Calculated properties

At the hybrid DFT (HSE06) level, S on O's site next to Si on Hf's site in monoclinic HfO2 (P21/c) (charge -1, spin 1/2, on the O site with 4 Hf at a mean 2.20 Å, about C1 symmetry, nucleus: S with 1 Si at 2.26 Å and 3 Hf at 2.46 to 2.50 Å, part of the defect, 2.26 Å from the atom with the most spin) (remark: this charge is never the stable one; the isotropic part lacks core polarization) shows an isotropic component of the sulfur-33 hyperfine interaction of 125 MHz and a ³³S axial hyperfine coupling constant b (where A∥ = a + 2b) of 4.54 MHz.